Compound, Symmetry, System, Functional, Remark, γ_surf [J/m²]
Ag2CdO(CO3), Pmma, (210) face, r2SCAN+rVV10, perhaps lowered by a distortion, 0.62